Relaxed structures from a DFT study of interstitial F near the interface of amorphous SiO2 on amorphous InGaZnO4

They can include metastable forms and reference structures, such as a clean host or a free molecule. Learned potentials proposed many of the starting structures, and made any amorphous part.

A periodic cell (FGa20In20O150Si35Zn20, net moment 1 μB), relaxed in r2SCAN:
246
Lattice="11 0 0 0 11 0 0 0 26.3236" pbc="T T T"
O 4.755 10.351 0.043
Si 9.295 10.048 0.134
O 7.607 9.929 0.194
O 6.823 1.871 0.396
O 1.442 7.643 0.398
O 9.765 0.507 0.504
Zn 8.889 2.13 0.602
O 4.676 3.543 0.61
Zn 0.553 5.793 0.617
Ga 6.293 0.161 0.723
O 2.071 2.551 0.744
F 2.833 5.459 0.654
In 5.081 5.74 0.763
O 2.133 10.505 0.817
O 9.554 6.053 1.064
O 6.456 7.425 1.148
O 9.919 8.993 1.224
In 8.436 7.54 1.851
Ga 0.859 8.725 1.857
Zn 2.93 3.936 1.956
In 1.913 1.04 2.207
O 9.034 3.214 2.197
O 0.957 4.726 2.297
O 6.072 10.777 2.496
O 4.408 5.399 2.733
Zn 4.653 9.35 2.655
O 2.801 8.424 2.771
Ga 10.649 3.597 2.926
O 0.092 7.499 3.14
O 0.763 10.227 3.128
O 6.045 2.818 3.221
O 0.441 2.003 3.369
O 3.137 2.551 3.444
O 3.527 10.916 3.353
Zn 7.882 2.434 3.475
Zn 3.726 6.962 3.709
O 8.149 8.509 3.683
Ga 5.631 4.515 3.781
Zn 0.841 5.883 3.917
Zn 7.42 10.266 3.855
In 5.034 1.197 4.006
O 7.087 5.629 3.981
Ga 2.288 9.748 4.075
O 8.581 0.796 4.257
O 5.163 8.235 4.296
O 10.357 4.49 4.591
In 10.67 0.574 4.668
In 9.976 8.142 4.755
Zn 6.848 7.392 4.911
O 2.466 6.147 4.955
Ga 2.56 2.211 5.167
O 6.21 10.899 5.297
O 1.733 0.586 5.436
In 8.424 4.927 5.439
O 4.817 4.566 5.46
O 7.32 3.132 5.641
O 2.627 9.012 5.695
O 10.516 9.818 5.768
O 4.26 1.867 5.928
O 8.634 6.962 5.917
Zn 5.065 9.317 5.967
O 0.215 6.999 6.119
O 1.901 3.556 6.317
Ga 3.211 4.975 6.284
In 7.904 1.19 6.353
O 10.104 1.828 6.354
Zn 10.888 3.632 6.367
Ga 1.933 7.49 6.469
Ga 5.676 3.496 6.742
O 6.239 7.935 6.967
In 2.021 10.479 7.23
O 9.466 4.763 7.355
O 3.051 6.387 7.452
Ga 10.01 6.639 7.506
O 6.149 1.812 7.639
Zn 10.034 9.818 7.633
O 4.268 10.134 7.563
O 8.161 10.518 7.567
Ga 4.518 0.959 7.655
O 6.608 4.904 7.698
O 4.037 3.892 7.908
Ga 7.532 8.817 7.922
O 1.594 8.634 8.196
O 2.763 1.238 8.253
O 9.236 8.129 8.341
Zn 10.357 1.648 8.353
Ga 2.408 3.029 8.419
Zn 5.666 6.594 8.363
O 8.511 2.214 8.508
O 0.322 10.989 8.468
Ga 7.984 4.023 8.623
O 0.567 3.234 8.749
O 0.37 6.162 8.788
Ga 6.846 1.435 9.422
In 2.295 6.949 9.389
O 4.363 7.615 9.496
Ga 10.781 4.671 9.646
O 6.845 9.048 9.635
O 5.06 0.684 9.71
In 4.767 9.594 9.737
Zn 4.856 4.101 9.821
Zn 0.93 9.608 9.938
O 6.636 3.268 9.953
O 8.95 4.884 9.971
O 3.142 3.039 10.234
O 6.272 6.071 10.44
O 3.474 5.558 10.581
O 2.84 10.099 10.728
O 10.331 10.31 10.817
O 7.693 0.67 10.893
In 3.136 1.112 10.91
In 8.388 9.559 10.909
O 1.379 8.005 11.081
Ga 7.923 5.85 11.224
O 0.543 4.966 11.315
Ga 4.771 6.724 11.316
O 9.792 2.509 11.4
Zn 2.373 4.256 11.521
O 8.957 7.312 11.661
Ga 10.588 0.882 11.793
In 7.772 2.679 11.803
O 1.282 1.582 11.937
O 4.757 8.489 12.045
In 0.151 6.893 12.343
O 5.742 2.508 12.375
Zn 10.605 3.824 12.602
O 7.62 4.651 12.598
In 2.696 8.941 12.717
O 7.579 9.455 12.838
O 3.612 1.093 13.007
O 4.566 5.705 13.073
O 9.922 0.038 13.36
O 2.19 6.861 13.377
Si 5.103 1.504 13.516
O 2.446 4.156 13.453
Ga 5.75 9.176 13.53
O 10.244 5.49 13.632
Zn 8.518 7.882 13.572
O 5.932 0.115 13.654
Zn 7.912 0.205 13.671
O 10.417 8.386 13.679
O 1.367 10.178 13.752
In 5.962 4.23 13.88
Si 3.11 5.611 13.89
In 1.904 1.994 13.963
O 8.22 2.092 13.988
O 10.861 2.666 14.126
Si 10.831 9.887 14.126
O 6.628 7.725 14.39
O 4.07 9.216 14.506
O 5.078 2.531 14.747
Si 9.467 2.54 14.958
Si 9.764 5.446 15.177
O 8.65 6.64 15.384
O 9.089 4.02 15.511
O 6.363 5.271 15.54
O 3.419 5.637 15.477
Si 6.996 6.71 15.619
O 10.34 10.031 15.678
O 2.14 1.999 15.938
O 0.033 5.686 16.126
Si 4.047 9.684 16.08
O 9.715 1.546 16.2
O 5.366 10.598 16.269
O 2.734 10.502 16.515
O 7.881 10.769 16.462
Si 9.486 0.007 16.643
O 4.388 3.725 17.046
Si 3.585 5.106 17.008
O 6.653 7.386 17.039
Si 2.466 0.998 17.133
O 4.225 8.442 17.082
Si 6.498 0.184 17.242
O 6.296 1.784 17.391
O 2.086 4.941 17.617
Si 0.573 5.514 17.631
Si 5.26 7.487 17.874
O 3.776 1.416 18.014
Si 4.952 2.529 17.95
O 4.454 6.096 17.959
O 1.244 0.951 18.187
O 9.918 10.759 18.168
O 0.568 7.006 18.267
O 10.581 4.549 18.478
O 6.458 10.525 18.718
Si 10.907 0.717 19.037
O 10.057 2.075 19.271
O 5.738 8.067 19.314
O 5.35 3.113 19.412
O 2.602 8.1 19.602
Si 1.149 7.387 19.716
Si 10.337 3.582 19.756
Si 5.872 9.591 19.897
O 4.346 9.959 20.318
O 0.271 0.041 20.447
O 3.129 4.041 20.419
O 0.162 8.41 20.485
O 1.315 6.025 20.554
O 0.666 3.502 20.66
Si 4.708 3.873 20.675
O 9.123 4.129 20.697
O 5.28 5.38 20.885
Si 3.33 8.829 20.863
Si 1.771 4.576 21.084
O 6.746 9.743 21.236
Si 0.603 9.735 21.327
O 4.055 7.672 21.747
O 2.177 9.597 21.693
O 4.96 3.023 22.023
Si 5.015 6.418 22.102
Si 8.819 3.987 22.285
O 7.541 3.041 22.519
O 6.47 6.976 22.486
O 1.907 4.709 22.676
O 10.828 9.825 22.718
O 6.082 0.828 22.779
Si 6.764 10.363 22.758
O 8.902 8.05 22.864
Si 6.113 2.419 22.977
O 10.153 3.455 23.02
O 8.527 5.425 23.019
O 8.341 10.614 23.094
O 4.351 5.578 23.343
Si 7.861 6.892 23.265
Si 9.44 9.484 23.427
O 6.091 9.394 23.832
Si 2.868 5.137 23.892
O 5.798 2.808 24.516
O 2.276 6.511 24.546
Si 10.571 3.48 24.592
O 0.745 2.398 24.81
O 2.944 3.792 24.811
O 7.613 6.95 24.876
O 2.789 9.212 25.021
O 9.708 9.443 25.013
O 3.016 1.021 25.14
O 10.889 4.964 25.21
O 9.142 3.184 25.355
Si 2.244 2.451 25.454
Si 2.676 7.676 25.609
In 6.126 8.447 25.619
In 8.685 5.267 25.726
Si 3.154 10.559 25.881
O 4.263 7.388 26.012
Si 5.982 3.16 26.088
O 6.79 4.585 26.264

A periodic cell (FGa20In20O150Si35Zn20, charge +1), relaxed in r2SCAN:
246
Lattice="11 0 0 0 11 0 0 0 26.3236" pbc="T T T"
Si 9.384 10.054 0.043
O 4.793 10.305 0.076
Zn 0.505 6 0.169
O 7.692 9.979 0.18
O 9.875 0.531 0.275
O 6.777 1.866 0.32
Zn 8.854 2.064 0.457
O 4.755 3.755 0.48
O 1.67 7.514 0.496
Ga 6.326 0.15 0.72
O 2.276 2.496 0.695
O 2.137 10.427 0.786
In 5.552 5.803 0.914
O 9.689 6.042 0.853
O 6.835 7.424 1.115
O 10.103 9.058 1.134
F 1.014 4.64 1.745
Zn 3.404 3.683 1.878
In 8.823 7.54 1.912
Ga 1.003 8.803 1.864
O 8.989 3.179 2.008
In 1.914 1.025 2.18
O 6.103 10.819 2.489
Ga 10.64 3.6 2.557
O 4.383 5.405 2.622
Zn 4.646 9.443 2.712
O 2.739 8.508 2.834
O 6.034 2.887 3.146
O 10.997 7.566 3.072
O 0.771 10.332 3.118
O 0.454 2.125 3.236
O 3.546 10.985 3.331
O 3.171 2.566 3.435
Zn 7.938 2.605 3.521
O 8.21 8.564 3.647
Zn 3.732 7.02 3.684
Ga 5.564 4.529 3.83
O 10.329 4.961 3.809
Zn 7.466 10.33 3.841
In 5.102 1.235 4.03
O 6.998 5.646 4.047
Zn 0.822 6.15 4.13
O 8.59 0.881 4.226
O 5.165 8.265 4.242
Ga 2.267 9.905 4.154
In 10.661 0.711 4.661
O 9.789 4.003 4.806
Zn 6.871 7.473 4.836
In 9.961 8.25 4.812
O 2.519 6.167 4.896
Ga 2.586 2.272 5.175
O 6.204 10.885 5.276
O 1.754 0.631 5.365
O 4.737 4.558 5.47
O 7.154 3.065 5.619
O 2.661 9.06 5.701
In 8.066 4.984 5.767
O 10.661 9.886 5.769
O 4.273 1.897 5.936
O 8.647 7.001 5.903
Zn 5.062 9.327 5.995
O 0.256 6.985 6.053
O 1.821 3.618 6.222
Ga 3.143 5.001 6.295
In 7.907 1.214 6.386
O 10.088 1.773 6.422
Zn 10.817 3.58 6.57
Ga 1.938 7.59 6.556
Ga 5.543 3.401 6.747
O 6.233 7.918 6.952
In 1.947 10.513 7.235
O 9.436 4.807 7.436
O 3.038 6.41 7.446
O 8.183 10.457 7.436
Ga 10.031 6.654 7.495
O 6.622 4.874 7.607
Zn 10.046 9.84 7.639
O 4.233 10.112 7.597
Ga 4.478 0.919 7.73
O 6.104 1.763 7.68
O 3.973 3.899 7.92
Ga 7.535 8.804 7.915
O 2.71 1.272 8.163
O 1.564 8.625 8.159
O 9.253 8.132 8.312
Zn 5.65 6.616 8.381
Zn 10.292 1.598 8.479
O 8.453 2.214 8.514
Ga 2.372 3.028 8.487
O 0.317 10.979 8.524
O 0.519 3.26 8.709
Ga 7.911 4.004 8.718
O 0.385 6.154 8.753
In 2.274 6.964 9.417
Ga 6.764 1.454 9.468
O 4.333 7.615 9.506
Ga 10.737 4.701 9.643
O 6.839 9.089 9.613
O 4.966 0.696 9.743
In 4.748 9.588 9.797
Zn 4.785 4.091 9.891
O 6.561 3.296 9.956
O 8.917 4.877 10.014
Zn 0.901 9.655 10.027
O 3.08 3.013 10.265
O 6.266 6.093 10.415
O 3.461 5.54 10.588
O 2.814 10.1 10.768
O 7.62 0.679 10.885
O 10.28 10.334 10.889
In 3.114 1.107 11.029
In 8.335 9.621 10.957
O 1.355 7.992 11.082
O 0.509 4.968 11.307
Ga 7.893 5.845 11.269
Ga 4.764 6.713 11.33
O 9.733 2.486 11.429
Zn 2.325 4.264 11.547
O 8.929 7.308 11.681
Ga 10.553 0.883 11.883
In 7.712 2.623 11.878
O 1.246 1.605 11.988
O 4.762 8.497 12.029
O 5.67 2.491 12.364
In 0.117 6.903 12.354
Zn 10.54 3.827 12.594
O 7.564 4.625 12.611
In 2.686 8.923 12.741
O 7.575 9.476 12.889
O 3.573 1.089 13.094
O 4.558 5.714 13.071
O 2.176 6.861 13.381
O 9.903 0.046 13.458
O 2.441 4.168 13.471
Ga 5.75 9.178 13.536
Si 5.082 1.517 13.557
O 10.204 5.488 13.626
Zn 8.505 7.884 13.585
O 5.911 0.121 13.669
O 10.402 8.38 13.711
O 1.356 10.16 13.749
Zn 7.888 0.181 13.858
In 5.923 4.208 13.927
Si 3.107 5.625 13.896
In 1.88 2.041 14.017
O 8.197 2.097 14.046
O 10.836 2.689 14.134
Si 10.832 9.875 14.165
O 6.608 7.7 14.378
O 4.07 9.186 14.503
O 5.073 2.515 14.802
Si 9.46 2.552 14.993
Si 9.755 5.457 15.183
O 8.642 6.646 15.402
O 3.438 5.651 15.478
O 9.097 4.032 15.557
O 6.358 5.269 15.568
Si 6.987 6.71 15.621
O 10.395 10.013 15.735
O 2.068 2.02 15.996
O 0.053 5.719 16.093
Si 4.049 9.669 16.071
O 9.736 1.545 16.223
O 5.392 10.549 16.265
O 7.907 10.764 16.408
O 2.745 10.515 16.47
Si 9.514 0.003 16.655
O 4.389 3.726 17.047
Si 3.603 5.111 17.005
O 6.644 7.415 17.03
Si 2.465 0.985 17.137
O 4.199 8.439 17.094
Si 6.523 0.164 17.215
O 6.317 1.762 17.355
O 2.099 4.955 17.606
Si 0.594 5.536 17.595
Si 4.97 2.507 17.904
Si 5.256 7.493 17.868
O 3.796 1.396 17.988
O 4.467 6.095 17.966
O 1.279 0.868 18.228
O 9.895 10.764 18.196
O 0.591 7.019 18.254
O 10.598 4.569 18.435
O 6.511 10.516 18.7
Si 10.917 0.703 19.049
O 10.106 2.087 19.25
O 5.739 8.07 19.313
O 5.38 3.072 19.376
O 2.63 8.142 19.567
Si 10.366 3.601 19.704
Si 1.189 7.407 19.689
Si 5.901 9.597 19.877
O 4.383 9.984 20.314
O 3.142 3.998 20.389
O 0.249 0.051 20.482
O 1.401 6.061 20.549
O 0.197 8.415 20.473
O 0.672 3.559 20.645
Si 4.723 3.838 20.617
O 9.128 4.138 20.626
O 5.278 5.352 20.818
Si 3.361 8.849 20.834
Si 1.812 4.595 21.055
O 6.766 9.743 21.228
Si 0.634 9.735 21.319
O 4.072 7.668 21.714
O 2.212 9.61 21.681
O 4.979 2.995 21.976
Si 5.044 6.412 22.014
Si 8.847 3.933 22.2
O 6.518 6.958 22.344
O 7.573 2.986 22.437
O 1.979 4.724 22.659
O 10.876 9.786 22.728
O 6.103 0.803 22.826
O 8.945 7.998 22.766
Si 6.79 10.338 22.751
Si 6.142 2.402 22.916
O 10.182 3.353 22.91
O 8.556 5.362 22.978
Si 7.886 6.852 23.144
O 8.372 10.57 23.078
O 4.431 5.577 23.297
Si 9.465 9.423 23.369
O 6.129 9.354 23.832
Si 2.994 5.046 23.857
O 5.846 2.889 24.439
Si 10.622 3.427 24.466
O 3.049 3.679 24.744
O 0.804 2.375 24.791
O 2.449 6.312 24.755
O 7.614 6.9 24.756
O 10.935 4.964 24.951
O 9.685 9.301 24.962
O 3.038 0.903 25.092
O 2.932 9.075 25.05
O 9.216 3.176 25.267
Si 2.317 2.36 25.387
In 8.758 5.261 25.534
In 6.318 8.438 25.621
Si 2.887 7.574 25.691
Si 3.21 10.468 25.88
Si 6.049 3.198 26.001
O 4.433 7.281 26.181
O 6.968 4.532 26.256

A periodic cell (FGa20In20O150Si35Zn20, charge +1), relaxed in r2SCAN:
246
Lattice="11 0 0 0 11 0 0 0 26.3236" pbc="T T T"
Si 9.385 10.026 0.119
O 7.698 9.93 0.188
Zn 0.414 5.955 0.288
O 6.857 1.856 0.399
O 9.854 0.481 0.509
O 4.786 3.682 0.486
O 1.581 7.49 0.478
Ga 6.367 0.132 0.726
Zn 8.978 2.106 0.666
O 2.282 2.501 0.718
O 2.262 10.41 0.751
In 5.486 5.769 0.868
O 9.573 5.982 0.926
O 6.701 7.436 1.139
O 10.041 8.938 1.167
Zn 3.484 3.574 1.91
In 8.667 7.497 1.937
F 0.781 4.749 2.01
Ga 0.875 8.598 1.968
In 2.011 0.896 2.129
O 8.968 3.208 2.256
O 6.061 10.77 2.477
O 4.366 5.327 2.611
Zn 4.675 9.319 2.738
O 2.634 8.35 2.85
O 0.3 1.754 3.034
Ga 10.429 3.906 2.989
O 0.731 10.166 3.114
O 5.94 2.829 3.165
O 10.849 7.409 3.151
O 3.533 10.806 3.339
O 3.175 2.377 3.386
Zn 7.792 2.463 3.572
Zn 3.629 6.89 3.683
O 8.123 8.533 3.68
Ga 5.593 4.516 3.818
Zn 7.373 10.283 3.886
In 4.993 1.164 4.047
O 0.682 2.851 3.976
O 7.025 5.65 3.982
Ga 2.229 9.762 4.14
O 8.547 0.789 4.276
Zn 0.639 6.056 4.336
O 5.078 8.143 4.254
O 10.128 4.801 4.577
In 10.624 0.56 4.709
O 2.425 6.047 4.905
Zn 6.79 7.436 4.897
In 9.867 8.234 4.851
Ga 2.464 2.272 5.132
O 1.721 0.579 5.339
O 6.093 10.829 5.279
O 7.253 3.107 5.549
O 4.76 4.591 5.455
In 8.192 5.013 5.641
O 2.656 9.012 5.728
O 10.659 9.81 5.834
O 4.197 1.925 5.913
O 8.554 7.054 5.983
Zn 4.954 9.275 5.992
O 0.206 7.039 6.137
O 10.091 1.86 6.32
O 1.844 3.594 6.341
Zn 10.82 3.661 6.34
Ga 3.159 5.002 6.316
In 7.923 1.238 6.407
Ga 1.89 7.6 6.631
Ga 5.574 3.459 6.735
O 6.162 7.919 6.96
In 1.946 10.528 7.236
O 9.473 4.791 7.345
O 8.181 10.424 7.356
O 3.012 6.414 7.464
O 6.106 1.797 7.611
O 6.659 4.886 7.564
Ga 10.006 6.649 7.569
O 4.196 10.142 7.59
Ga 4.463 0.956 7.666
Zn 10.029 9.82 7.712
O 4.013 3.926 7.911
Ga 7.505 8.794 7.882
O 2.705 1.284 8.179
O 1.559 8.653 8.216
Zn 10.343 1.676 8.387
Ga 2.363 3.055 8.427
Zn 5.651 6.607 8.398
O 9.211 8.127 8.373
O 0.3 0.017 8.482
O 8.46 2.206 8.453
Ga 7.932 4.005 8.657
O 0.527 3.255 8.764
O 0.374 6.162 8.798
Ga 6.754 1.466 9.438
In 2.275 6.967 9.455
O 4.329 7.629 9.51
O 6.823 9.125 9.58
O 4.979 0.725 9.69
Ga 10.758 4.68 9.675
In 4.734 9.613 9.759
O 6.582 3.307 9.914
Zn 4.793 4.094 9.881
O 8.924 4.909 9.941
Zn 0.916 9.673 10.025
O 3.086 3.041 10.229
O 6.266 6.104 10.398
O 3.468 5.551 10.599
O 2.821 10.124 10.75
O 7.637 0.696 10.844
In 8.336 9.625 10.921
O 10.283 10.347 10.856
In 3.105 1.136 10.981
O 1.366 8.013 11.108
Ga 7.906 5.851 11.23
O 0.515 4.982 11.334
Ga 4.77 6.729 11.331
O 9.74 2.523 11.414
Zn 2.332 4.258 11.54
O 8.936 7.31 11.667
Ga 10.55 0.905 11.842
In 7.717 2.634 11.847
O 1.245 1.621 11.966
O 4.76 8.508 12.03
O 5.679 2.503 12.33
In 0.129 6.913 12.371
Zn 10.543 3.842 12.615
O 7.578 4.636 12.575
In 2.692 8.938 12.743
O 7.574 9.489 12.853
O 3.578 1.107 13.052
O 4.567 5.724 13.07
O 9.905 0.065 13.422
O 2.183 6.867 13.393
Si 5.085 1.533 13.525
O 2.449 4.169 13.462
Ga 5.75 9.196 13.526
O 10.211 5.505 13.644
Zn 8.504 7.9 13.564
O 5.912 0.135 13.651
O 10.399 8.403 13.699
O 1.359 10.184 13.738
Zn 7.892 0.196 13.814
In 5.941 4.22 13.906
Si 3.114 5.624 13.894
In 1.882 2.033 13.998
O 8.198 2.109 14.025
O 10.838 2.694 14.14
Si 10.831 9.9 14.144
O 6.624 7.731 14.376
O 4.069 9.201 14.5
O 5.079 2.531 14.77
Si 9.452 2.562 14.985
Si 9.751 5.466 15.196
O 8.646 6.663 15.41
O 9.08 4.041 15.546
O 6.363 5.288 15.544
O 3.439 5.636 15.478
Si 6.991 6.728 15.614
O 10.395 10.044 15.714
O 2.096 2.026 15.975
O 0.039 5.704 16.125
Si 4.046 9.678 16.07
O 9.718 1.563 16.222
O 5.389 10.557 16.258
O 7.907 10.762 16.406
O 2.742 10.522 16.479
Si 9.51 0.017 16.647
Si 3.604 5.099 17.004
O 6.635 7.421 17.025
Si 2.468 1 17.131
O 4.414 3.726 17.057
O 4.194 8.445 17.09
Si 6.524 0.162 17.21
O 6.321 1.759 17.36
O 2.102 4.924 17.607
Si 0.6 5.517 17.618
Si 4.979 2.504 17.919
Si 5.247 7.494 17.862
O 3.795 1.402 17.994
O 4.455 6.098 17.962
O 1.268 0.911 18.212
O 9.901 10.775 18.186
O 0.621 7.003 18.27
O 10.609 4.562 18.481
O 6.511 10.505 18.691
Si 10.92 0.708 19.047
O 10.096 2.081 19.292
O 5.735 8.061 19.309
O 5.395 3.056 19.396
O 2.658 8.129 19.589
Si 10.37 3.593 19.75
Si 1.22 7.386 19.705
Si 5.918 9.585 19.873
O 4.41 9.979 20.339
O 3.148 3.947 20.398
O 0.275 0.026 20.461
O 0.224 8.387 20.495
Si 4.731 3.817 20.637
O 1.435 6.031 20.55
O 0.675 3.536 20.69
O 9.15 4.146 20.693
O 5.261 5.34 20.835
Si 3.386 8.844 20.855
Si 1.831 4.566 21.067
O 6.813 9.72 21.206
Si 0.653 9.722 21.32
O 4.1 7.668 21.739
O 2.23 9.606 21.692
O 4.996 2.99 22.007
Si 5.062 6.403 22.033
Si 8.859 3.933 22.264
O 6.554 6.923 22.34
O 7.582 2.987 22.478
O 2.006 4.704 22.667
O 10.888 9.791 22.724
Si 6.813 10.312 22.73
O 6.117 0.774 22.789
Si 6.156 2.369 22.932
O 8.972 7.995 22.855
O 10.172 3.343 23.001
O 8.567 5.358 23.067
O 8.384 10.564 23.092
Si 7.888 6.862 23.198
O 4.451 5.583 23.329
Si 9.495 9.443 23.41
O 6.148 9.307 23.787
Si 3 5.062 23.87
O 5.878 2.794 24.478
Si 10.635 3.399 24.553
O 2.415 6.335 24.716
O 0.836 2.359 24.822
O 3.061 3.71 24.78
O 7.58 6.909 24.803
O 10.934 4.945 25.029
O 2.929 9.07 25.022
O 9.764 9.399 24.998
O 3.094 0.932 25.077
Si 2.353 2.373 25.41
O 9.258 3.128 25.396
In 8.744 5.241 25.527
In 6.241 8.453 25.619
Si 2.818 7.577 25.684
Si 3.273 10.471 25.82
Si 6.099 3.144 26.028
O 4.354 7.27 26.203
O 6.963 4.519 26.252
O 4.879 10.294 26.277

A periodic cell (FGa20In20O150Si35Zn20, charge -1), relaxed in r2SCAN:
246
Lattice="11 0 0 0 11 0 0 0 26.3236" pbc="T T T"
Si 9.338 10.047 0.021
O 6.772 4.629 0.075
O 9.545 0.593 0.154
O 4.471 3.933 0.329
O 7.784 9.522 0.262
O 6.47 1.957 0.356
F 1.71 2.618 0.436
Zn 8.594 2.118 0.546
O 1.498 7.471 0.517
Zn 0.265 5.855 0.627
In 5.214 5.901 0.864
O 9.359 6.314 0.888
O 1.937 10.369 0.854
Ga 5.348 0.637 1.061
O 10.115 9.184 1.193
O 6.215 7.69 1.346
O 3.832 1.53 1.4
In 8.362 7.89 1.644
Ga 0.868 8.815 1.785
O 8.921 3.238 2.102
Zn 3.833 3.359 2.129
O 0.789 4.697 2.07
In 2.071 0.953 2.382
O 6.055 10.706 2.499
Zn 5.15 8.919 2.62
O 4.512 5.29 2.735
O 3.234 8.327 2.703
Ga 10.629 3.467 2.774
O 0.247 1.752 2.986
O 0.275 7.475 3.074
O 5.863 2.748 3.225
O 0.95 10.077 3.276
Zn 7.817 2.486 3.442
O 2.775 2.749 3.618
O 8.223 8.512 3.604
Zn 0.969 5.748 3.716
O 3.511 10.991 3.685
Zn 3.842 6.835 3.826
Zn 7.588 10.288 3.828
Ga 5.742 4.484 3.908
O 7.189 5.562 3.968
Ga 2.558 9.486 3.983
O 8.586 0.884 4.192
In 5.189 0.995 4.213
O 5.309 8.066 4.448
O 10.475 4.358 4.492
In 10.72 0.576 4.634
In 10.1 8.121 4.644
O 2.473 6.063 4.927
Zn 7.027 7.337 4.956
Ga 2.642 2.176 5.32
In 8.574 4.851 5.387
O 6.405 10.749 5.383
O 7.334 3.125 5.536
O 4.865 4.562 5.523
O 1.618 0.715 5.634
O 2.701 8.979 5.708
O 10.098 9.886 5.675
O 8.76 6.901 5.817
O 4.342 1.821 6
O 0.274 7.098 6.114
Zn 5.174 9.213 6.066
In 8.024 1.181 6.341
O 10.124 1.855 6.29
Zn 10.992 3.61 6.32
Ga 3.24 4.972 6.299
O 1.989 3.551 6.483
Ga 1.979 7.509 6.533
Ga 5.75 3.503 6.812
O 6.373 7.91 7.066
O 9.592 4.754 7.311
In 2.146 10.493 7.257
O 3.106 6.376 7.453
Ga 10.064 6.655 7.461
O 6.279 1.816 7.607
Zn 10.055 9.873 7.601
O 4.345 10.122 7.584
O 6.739 4.894 7.687
Ga 4.655 0.938 7.786
O 8.104 10.659 7.862
O 4.169 3.886 7.985
Ga 7.589 8.869 8.028
O 1.698 8.628 8.194
Zn 10.513 1.665 8.302
O 9.303 8.163 8.279
O 2.884 1.239 8.365
Zn 5.778 6.564 8.425
O 0.398 10.964 8.41
O 8.661 2.219 8.49
Ga 2.513 3.047 8.472
Ga 8.071 3.987 8.636
O 0.671 3.222 8.848
O 0.422 6.183 8.764
Ga 7.112 1.288 9.339
In 2.346 6.957 9.408
O 4.429 7.596 9.511
Ga 10.84 4.691 9.629
O 5.242 0.631 9.685
O 6.911 8.927 9.752
In 4.853 9.564 9.81
O 6.761 3.179 9.911
Zn 4.992 4.029 9.902
O 9.005 4.935 9.939
Zn 0.986 9.624 9.925
O 3.253 3.053 10.301
O 6.257 5.949 10.46
O 3.448 5.586 10.623
O 2.92 10.1 10.746
O 10.388 10.291 10.82
O 7.807 0.62 10.942
In 3.166 1.113 10.907
In 8.47 9.522 10.968
O 1.419 8.018 11.093
Ga 7.946 5.82 11.227
O 0.566 4.983 11.318
Ga 4.779 6.698 11.334
O 9.784 2.529 11.395
Zn 2.388 4.256 11.539
Ga 10.576 0.893 11.742
O 8.96 7.297 11.67
In 7.746 2.651 11.78
O 1.285 1.58 11.9
O 4.783 8.466 12.064
O 5.717 2.519 12.341
In 0.176 6.904 12.331
Zn 10.58 3.84 12.572
O 7.631 4.632 12.602
In 2.704 8.947 12.719
O 7.597 9.423 12.876
O 3.607 1.107 13.014
O 4.58 5.698 13.098
O 9.939 0.063 13.343
O 2.198 6.87 13.394
Si 5.106 1.526 13.507
O 2.449 4.166 13.477
Ga 5.765 9.182 13.541
O 5.928 0.118 13.599
Zn 7.911 0.223 13.562
O 10.202 5.508 13.591
Zn 8.527 7.856 13.597
O 10.425 8.396 13.663
O 1.375 10.183 13.771
In 1.886 1.994 13.925
In 5.972 4.196 13.898
Si 3.117 5.62 13.897
O 8.207 2.093 13.971
O 10.856 2.692 14.112
Si 10.827 9.902 14.107
O 6.609 7.738 14.447
O 4.066 9.232 14.511
O 5.109 2.501 14.773
Si 9.456 2.542 14.925
Si 9.746 5.44 15.136
O 8.646 6.638 15.397
O 9.073 4.02 15.492
O 3.412 5.684 15.491
O 6.361 5.266 15.555
Si 6.987 6.705 15.645
O 10.303 10.031 15.658
O 2.117 1.997 15.903
O 0.054 5.668 16.039
Si 4.037 9.709 16.076
O 9.697 1.551 16.174
O 5.335 10.655 16.257
O 2.709 10.499 16.537
O 7.851 10.778 16.493
Si 9.457 0.017 16.616
O 4.36 3.758 17.041
Si 3.569 5.143 17.009
Si 2.439 1.015 17.105
O 6.665 7.358 17.089
O 4.259 8.478 17.088
Si 6.467 0.215 17.242
O 6.283 1.815 17.415
O 2.064 4.971 17.616
Si 0.553 5.541 17.555
Si 4.917 2.548 17.924
Si 5.262 7.504 17.893
O 3.747 1.434 17.989
O 4.425 6.129 17.981
O 0.531 7.054 18.143
O 9.903 10.794 18.145
O 1.213 1.022 18.164
O 10.525 4.614 18.404
O 6.388 10.55 18.719
Si 10.861 0.796 18.988
O 9.983 2.144 19.209
O 5.712 8.093 19.347
O 5.269 3.127 19.404
O 2.536 8.164 19.514
Si 1.078 7.459 19.593
Si 10.241 3.661 19.68
Si 5.822 9.629 19.913
O 0.074 8.5 20.314
O 4.291 9.966 20.347
O 0.223 0.145 20.414
O 3.023 4.11 20.371
O 1.217 6.111 20.466
O 0.552 3.587 20.61
Si 4.593 3.887 20.639
O 9.016 4.249 20.59
Si 3.234 8.845 20.818
O 5.203 5.374 20.874
Si 1.659 4.664 21.009
Si 0.505 9.784 21.218
O 6.694 9.853 21.249
O 2.066 9.611 21.631
O 3.873 7.637 21.701
O 4.779 3.005 21.983
Si 4.876 6.422 22.064
Si 8.65 4.087 22.164
O 7.374 3.121 22.306
O 6.294 7.056 22.442
O 1.765 4.809 22.603
O 10.679 9.816 22.572
Si 6.684 10.429 22.79
O 6.02 0.906 22.858
Si 6.005 2.506 22.91
O 9.954 3.52 22.917
O 8.738 8.066 22.884
O 8.32 5.479 22.975
O 8.253 10.629 23.193
O 4.225 5.552 23.294
Si 7.651 6.947 23.272
Si 9.366 9.479 23.404
Si 2.766 5.052 23.831
O 5.96 9.434 23.803
O 5.765 3.066 24.412
Si 10.32 3.464 24.498
O 0.481 2.336 24.599
O 2.787 3.606 24.603
O 2.204 6.297 24.708
O 7.355 6.96 24.875
O 9.833 9.393 24.935
O 2.616 9.079 25.027
O 2.672 0.868 25.082
Si 1.974 2.333 25.195
O 10.709 4.913 25.163
O 8.892 3.191 25.252
In 8.571 5.313 25.642
Si 2.622 7.559 25.648
In 6.015 8.684 25.682
Si 2.932 10.443 25.889
Si 5.846 3.326 26.002
O 4.206 7.309 26.007
O 4.563 10.311 26.275
